{"compound": "Sc2OTe2", "space_group": "I4/mmm, no. 139", "method": "r2SCAN+rVV10", "shear modulus [GPa]": 26, "Young's modulus [GPa]": 62}
{"compound": "Rb2MgNiCl6", "space_group": "P4/mmm, no. 123", "method": "r2SCAN+rVV10", "calculated band gap [eV]": 2.25}
{"compound": "Bi2Sn2Te2S3", "space_group": "P-3m1, no. 164", "method": "HSE06", "calculated band gap [eV]": 0.41}
{"compound": "Ga2SeS2", "space_group": "Imm2, no. 44", "system": "gap: HSE06, wavelength: 589, thickness: 500", "method": "r2SCAN+rVV10 with independent particles and HSE06's gap", "spread of the onset of absorption between polarisations [eV]": 1.42, "absorption coefficient at 589 nm [per μm]": 0.78, "limiting solar efficiency of a film 500 nm thick [%]": 14.9, "electronic permittivity by independent particles": 6.06}
{"compound": "MgZn2P2", "space_group": "P63mc", "method": "r2SCAN", "volume [Å³/atom]": 19.4}
{"compound": "Cs2MgSiTe4", "space_group": "I-42m, no. 121", "method": "HSE06", "calculated least direct gap [eV]": 2.44}
{"compound": "Li3Mn2CAs2", "space_group": "C2/m, no. 12", "system": "double counting: following, kelvin: 600", "method": "PBEsol+DMFT at 600 K, paramagnetic", "paramagnet's gap by DMFT [eV]": 0.9, "paramagnet's largest lasting local moment along one axis by DMFT [μB]": 4.6, "largest instantaneous local moment along one axis by DMFT [μB]": 4.66}
{"compound": "Ba2Ca2Mn3O9", "space_group": "P3, no. 143", "method": "r2SCAN", "net magnetic moment [μB/atom]": 0.00}
{"compound": "Cs3SrTlPb3", "space_group": "P2_1/m, no. 11", "method": "r2SCAN", "calculated band gap [eV]": 0.25}
{"compound": "KBaVS4", "space_group": "P2_1/m, no. 11", "method": "PBE", "volume [Å³/atom]": 29.7}
{"compound": "Sr2CrS3", "space_group": "P4/nmm", "method": "r2SCAN", "volume [Å³/atom]": 24.7}
{"compound": "Rb5Mn6F17", "space_group": "Immm, no. 71", "method": "a learned potential, Reuss's bound at 300 K, on a structure that the potential relaxed and DFT didn't", "Reuss bulk modulus at 300 K by a learned potential [GPa]": 61.2}
{"compound": "Ni5Ga2Te4", "space_group": "P-3m1, no. 164", "method": "r2SCAN+rVV10", "volume [Å³/atom]": 17.6}
{"compound": "orthorhombic Sb2Se3", "space_group": "Pnma", "system": "gap: HSE06, wavelength: 589, thickness: 500", "experiment": "refractive index = 5.132 (at 633 nm, crystalline state, ellipsometry)", "method": "r2SCAN+rVV10 with independent particles and HSE06's gap, at long wavelengths", "long-wave refractive index by independent particles": 3.89, "long-wave birefringence by independent particles": 0.683}
{"compound": "RbTlO2", "space_group": "I-42d, no. 122", "method": "HSE06", "calculated least direct gap [eV]": 1.70}
{"compound": "KAl(CO3)2", "space_group": "R-3, no. 148", "method": "r2SCAN", "calculated band gap [eV]": 5.46}